DFT results

[DFT-PBE] barium zirconium niobium oxide Ba₂ZrNbO₆ (#123): volumetric mass density = 6.295 g/cm³, average nearest-neighbor distance = 2.242 angstrom, lattice parameter a = 5.914 angstrom, cell parameter along the c axis = 4.184 angstrom, ⟨d⟩ from the Nb site to its 6 NNs = 2.062 angstrom